Calculated properties

Q: What does r²SCAN+U give for Sr3Fe2IrO9 (space group P-3m1)?
A: The calculated minimum direct band gap is 0.67 eV and the calculated band-gap energy (incl. SOC) is 0.60 eV.

Q: What does r2SCAN give for hexagonal V2Ti3Si3 (space group P63/mcm)?
A: The volume per atom is 14.3 Å³/atom.